First-principles data

Formula, Case, Method, "d_min(Cl–Si), q = -3 [Å]", off-center displacement of Cl (charge state -3) [Å]
sinoite (disilicon dinitride oxide), point defect Cl(N), DD-RSH-CAM, 2.53, 2.31